optB88-vdW//rev-vdW-DF2 run on Si2Cl6 on Si-terminated tetragonal MoSi2(112) with 16.9 preadsorbed Si atoms/nm², 1.24 nm² cell (remark: the same calculation in rev-vdW-DF2 missed its lab check on clean surfaces; the surface itself rearranges; the layer rearranges into a lower form than its reference; the layer has a lower arrangement that the search missed) finished: adsorption energy (negative if bound) = -0.82 eV, change in adsorption energy from the clean surface (positive if weaker) = -0.08 eV